Calculated properties

| compound | case | theory | remark | result |
|---|---|---|---|---|
| single absorbed water molecule in amorphous InGaZnO₄ (as H2O or 2 OH) | at a site beside a void where it rests at charge 0 as two hydroxyls, with O bonded to Zn at 2.03 Å, Zn at 2.20 Å, In at 2.29 Å, and O bonded to In at 2.18 Å, In at 2.19 Å, Fermi level at the conduction band minimum, against water vapour | DFT-HSE06 | a learned potential made the glass; not checked against measurements, and a related check on crystals missed; without dispersion; one site in one model | formation energy (charge 0) -1.17 eV |
| adsorbed Ni(CH₂CHCH) on Ni/Si-terminated NiSi(111) | - | optB88-vdW//rev-vdW-DF2 | the same calculation in rev-vdW-DF2 missed its lab check | formation energy (against Ni(s), CH4(g) and H2(g)) 1.72 eV |
| an interstitial N2 molecule in amorphous In-Ga oxide (In:Ga = 3:1) | at a site beside a void where it rests at charge 0 as an N2 molecule, with N bonded to no metal, and N bonded to no metal, Fermi level at the conduction band minimum, against N2 gas | HSE06 (relaxed in HSE06) | a learned potential made the glass; not checked against measurements; without dispersion; one site in one model | formation energy (charge 0) 1.90 eV |
| vacant O site in amorphous Ga–Zn oxide (Ga:Zn = 1:2) | site-averaged, EF at the CBM, relative to ½O₂ | HSE06 (relaxed in HSE06) | a learned potential made the glass; not checked against measurements | formation energy (charge +2) 4.23 eV; formation energy (charge 0) 3.66 eV |
| CH3C adsorbed on Ni-terminated δ-Ni2Si(100) (axes b < a < c) | - | r²SCAN+rVV10//rev-vdW-DF2 | the same calculation in rev-vdW-DF2 missed its lab check | formation energy (against CH4(g) and H2(g)) 2.04 eV |
| cyclo-CH(O)CHCHCHCH adsorbed on Ru(101̄5) | - | rev-vdW-DF2 | this method missed its lab check | formation energy (against H2O(g), CH4(g) and H2(g)) 4.00 eV |
| IrI2 adsorbed on Ir(111) | - | rev-vdW-DF2 | this method missed its lab check | formation energy (against Ir(s), HI(g) and H2(g)) -2.25 eV |
| O vacancy in the vicinity of the a-Al₂O₃/a-HfO₂ interface | interface 2, depth 1.7 Å into a-HfO₂, CN(Al) = 1, CN(Hf) = 2, Fermi energy at the a-HfO₂ VBM, molecular O₂ as reference | HISS | one site in one model; includes a wider rearrangement of the stack; not converged with the cell's size; a lower structure may be missing; not checked against measurements | formation energy (charge +2) -3.35 eV |
| Ir(CH₂CHCH₂)(CO) on the silicon-terminated IrSi(011) surface, Miller index referred to axes b < a < c | - | optB88-vdW//rev-vdW-DF2 | the same calculation in rev-vdW-DF2 missed its lab check | formation energy (against Ir(s), CH4(g), H2O(g) and H2(g)) 3.30 eV |
| adsorbed CH₃CCHCCH₃ on Co/Si-terminated CoSi₂(110) | - | optB88-vdW//rev-vdW-DF2 | the same calculation in rev-vdW-DF2 missed its lab check | formation energy (against CH4(g) and H2(g)) 3.38 eV |
| SiIN(C(CH₃)(NCH(CH₃)₂))(CH(CH₃)₂) on a CoSi(100) surface with Co and Si atoms in its terminating layer | - | RPBE//rev-vdW-DF2 | the same calculation in rev-vdW-DF2 missed its lab check | formation energy (against CH4(g), NH3(g), SiH4(g), HI(g) and H2(g)) 7.29 eV |
| near-interfacial nitrogen vacancy in the Si₃N₄/Si(001) system | 0.5 Å into the Si from interface 2, at a site bonded to 3 Si, Fermi level at the VBM of Si, against N2 molecules | DFT-HSE06 | one site in one model; not checked against measurements | formation energy (charge +1) 3.43 eV |
| SiI₃ on the Si-terminated (101̄2) surface of TaSi₂ | - | RPBE//rev-vdW-DF2 | the same calculation in rev-vdW-DF2 missed its lab check; some starts fell apart, so it may be short-lived | formation energy (against HI(g), SiH4(g) and H2(g)) -2.13 eV |
| O interstitial in amorphous In-Ga-O (In:Ga = 1:2) | at a site where it rests at charge 0 as a peroxide ion, with O bonded to Ga at 1.82 Å, and O bonded to Ga at 1.81 Å, Ga at 2.22 Å, Fermi level at the conduction band minimum, against ½O2 | DD-PBE0 | a learned potential made the glass; not checked against measurements, and a related check on crystals missed; a single hole may be bound too weakly; one site in one model; includes a lasting rearrangement of the glass; a lower form of another sort isn't counted | formation energy (charge -1) 0.00 eV |
| N vacancy near the interface of a Si₃N₄ layer on the polar faces of GaN | depth 1.4 Å in a-Si₃N₄ from interface 2 with the N face (0001̄) of GaN, site with 3 Si neighbours, EF = EV(GaN), referenced to isolated N₂ molecules | DFT-HSE06 | one site in one model; not checked against measurements | formation energy (charge +1) 0.00 eV; formation energy (charge 0) 3.30 eV |
| O interstitial in amorphous In-Ga-Zn-O (In:Ga:Zn = 2:3:1) | site hosting a peroxide anion at net defect charge 0, cation–O distances 1.94 Å (Ga) and 2.12 Å (In) for one atom, 2.00 Å (Ga) and 2.61 Å (In) for the other, electron chemical potential at the CBM, ½O₂ reference state | HISS | a learned potential made the glass; not checked against measurements, and a related check on crystals missed; a single hole may be bound too weakly; one site in one model; includes a lasting rearrangement of the glass | formation energy (charge -1) -0.30 eV |
| adsorbed Rh(CO)₄ on Rh(111) with preadsorbed CO at 4.0 per nm² | simulation cell of 1.01 nm² in the surface plane | rev-vdW-DF2 | this method missed its lab check on clean surfaces; a ligand is bound by another atom than usual | formation energy (against Rh(s), CH4(g), H2O(g) and H2(g)) 4.78 eV; change in adsorption energy from the clean surface (positive if weaker) 0.15 eV |
| Pt(111) with adsorbed CH₃NN | - | rev-vdW-DF2 | this method missed its lab check | formation energy (against CH4(g), NH3(g) and H2(g)) 2.28 eV |
| CH3CH(CH3)NC(CH3)N adsorbed on Al-terminated θ-CuAl2(001) | - | RPBE//rev-vdW-DF2 | the same calculation in rev-vdW-DF2 missed its lab check | formation energy (against CH4(g), NH3(g) and H2(g)) 4.49 eV |
| Ti(CH₂)Cl₃ adsorbed on the Si-terminated C54 TiSi₂(111) surface | - | RPBE//rev-vdW-DF2 | the same calculation in rev-vdW-DF2 missed its lab check | formation energy (against Ti(s), CH4(g), HCl(g) and H2(g)) -2.26 eV |
| Mo(111) with adsorbed CH₃C(CH)N | - | r²SCAN+rVV10//rev-vdW-DF2 | the same calculation in rev-vdW-DF2 missed its lab check | formation energy (against CH4(g), NH3(g) and H2(g)) 1.47 eV |
| adsorbed CH₂NH₂ on Al/Co-terminated CoAl(110) | - | optB88-vdW//rev-vdW-DF2 | the same calculation in rev-vdW-DF2 missed its lab check | formation energy (against CH4(g), NH3(g) and H2(g)) 0.54 eV |
| CH₂C/TiSi(210) (Si termination, lattice parameters b < c < a) | - | rev-vdW-DF2 | this method missed its lab check | formation energy (against CH4(g) and H2(g)) 2.22 eV |
| one added water molecule (whole or as two hydroxyls) in amorphous In-Zn oxide (In:Zn = 2:1) | at a site beside a void where it rests at charge 0 as two hydroxyls, with O bonded to Zn at 1.94 Å, In at 2.18 Å, Zn at 2.23 Å, and O bonded to Zn at 2.20 Å, In at 2.20 Å, In at 2.21 Å, Fermi level at the conduction band minimum, against water vapour | DD-PBE0 | a learned potential made the glass; not checked against measurements, and a related check on crystals missed; without dispersion; one site in one model | formation energy (charge 0) -0.50 eV |